DFT results

rhodium aluminide (RhAl) in Pm-3m, Mn diffusion via vacancies, Rh-site species + V_Rh pair, chemical-potential range cut off by elemental precipitation or spontaneous vacancies, stability against other compounds not imposed by optB86b-vdW on r²SCAN geometries (remark: the same calculation in r2SCAN missed its lab check; an upper bound; diffusion in real samples may be far faster) → activation energy of diffusion with equilibrium vacancies, Rh-rich 4.98 eV, activation energy of diffusion with equilibrium vacancies, Al-rich 3.25 eV
splitting of surface-bound SiBr2I2 into surface-bound SiBrI2 and one bromine adatom on the silicon/titanium-terminated (131) face of C54 TiSi2 (a-axis shortest, c-axis longest) by harmonic transition-state theory on optB88-vdW//rev-vdW-DF2 (remark: the same calculation in rev-vdW-DF2 missed its lab check on barriers; it probably has a faster way to split; an earlier saddle may be higher; a reactant or product has no intact minimum) → log10 of the reverse rate constant in s⁻¹ at 300 °C, per site at unit coverages 0.3
amorphous Ga-Zn oxide (Ga:Zn = 5:1), O atom (neighbours Ga at 1.85 Å (which has 4 O), Ga at 1.87 Å (5 O), Zn at 2.08 Å (4 O)), defect-free, quenched sample 2, 1 eV broadening, energy scale calibrated to ZnO's measured peak by r²SCAN with half a core hole (remark: such values missed their lab check; a learned potential made the glass) → O K-edge absorption threshold (taken at a cross-section of 0.25 Mb) 532.75 eV, centroid energy of the O K-edge absorption spectrum between 528 and 548 eV 538.85 eV, energy of the 1st of 2 peaks in the oxygen K-edge X-ray absorption spectrum 534.6 eV, hν at the 2nd of 2 O K-edge absorption maxima 537.7 eV
additional He atom in a-Ta36Si14N50, in one cell, at the most stable site, with nearby atoms N 2.48, N 2.52, N 2.54, N 2.55, N 2.57, N 2.59, Si 2.66, Ta 2.68, Ta 2.77, N 2.80, Ta 2.93, Ta 3.16, Ta 3.18, Ta 3.22 Å away, without zero-point energy by RPBE on rescaled r²SCAN geometries (remark: not checked against measurements; a cell of the glass isn't fully settled; a learned potential made the glass) → lowest solution energy per atom vs. He gas 0.76 eV
amorphous InGaZnO_x (In/Ga/Zn molar ratio 2/3/1), O atom (bonded to 2 In and 2 Ga at 1.95 to 2.30 Å), pristine, quenched model 8 by LAK on r²SCAN geometries (remark: such values missed their lab check; a learned potential made the glass) → ¹⁷O QCC (C_Q) 2.27 MHz
m-hafnium(IV) oxide, Nb-Si pair (Nb(Hf)–Si(Hf)), net magnetization 0 μB (q = +1), 1 μB (q = 0) by DD-r²SCAN (remark: such values missed their lab check) → vertical emission energy for radiative electron capture at charge state +1 1.19 eV, vertical photoionization energy for electron emission from charge state 0 3.11 eV
bare GaAs(110), C atom (in C2H5; bonded to 3 H and C) of reacted GaEt3 (split into C4H10Ga (on As) and C2H5 (on Ga)), coverage 0.74 per nm² by r²SCAN+rVV10 (remark: other products may be lower) → length of the C–H bond 1.09 Å, bond distance R(C–C) 1.52 Å, perpendicular height above the outermost heavy atom of the adsorbate-free substrate 2.8 Å
non-crystalline In-Zn oxide of metal composition In:Zn = 1:1, 11 non-hydroxyl O atoms (those within 4 Å of the defect) at interstitial H (charge -1; as a hydroxyl; nearest metals In at 2.5 Å, In at 2.5 Å, In at 2.7 Å, Zn at 2.8 Å and In at 2.9 Å) by r²SCAN (remark: not checked against measurements; a learned potential made the glass; it may ionize in a larger cell; metals trap two of the electrons, and in HSE06 such forms are almost never as stable as charge +1; without the cell's charged background, about 0.2 eV higher per unit of positive charge) → mean initial-state chemical shift in O 1s binding energy with respect to the same sites in the defect-free host 0.03 eV
amorphous Al2O3 between TaN(001) electrodes, O atom (bonded to 3 Al at 1.74 to 1.79 Å; 4.7 Å into the amorphous Al2O3 from the electrode's outer plane) in a stack by r²SCAN (remark: one small model of the interface; the stack has a lower, rebuilt form) → O Bader charge (ground state) -1.73 e, electron gain Δn at the core-hole site (bands within ~1 eV of EF) 0.00
cubic diamond (carbon), C interstitial (C(i)), net magnetization 1 μB (q = +1), 0 μB (q = 0) by HISS (remark: the spin is unsure; may be a broken-symmetry spin state) → configuration-coordinate difference ΔQ between the q = +1 and q = 0 equilibrium geometries 0.53 amu^½ Å, largest single-atom relaxation between charge states +1 and 0 0.05 Å
reaction Ni(EtCp)2(g) + SiH4(g) → NiSi(s) + 2 cyclo[C(CHCH3)CHCHCHCH](g) + 3 H2(g) by rev-vdW-DF2 (remark: this method missed its lab check, putting depositions too far uphill) → reaction energy (electronic) 0.22 eV, ΔG at 200 °C with each gas at 1 bar -1.98 eV, ΔG at 300 °C with each gas at 1 bar -2.37 eV, ΔG at 400 °C with each gas at 1 bar -2.76 eV
additional Cl atom in a-Mo2C, in one cell, at the highest saddle of the easiest endless path, with nearby atoms Mo 2.25, Mo 2.30, Mo 2.32, Mo 2.38, C 2.56, Mo 2.72, Mo 2.86 Å away, without zero-point energy by r²SCAN (remark: not checked against measurements; for H in metallic glasses such barriers are mostly above the measured ones; a learned potential made the glass) → permeation activation energy (per atom, referenced to gas-phase Cl2) 3.98 eV